First-principles data

At the DFT (PBEsol) level, ordered Sn0.25Si0.25Ge0.5 (Pmm2) (at p = 1.5 GPa) shows a volume per atom of 24 Å³/atom.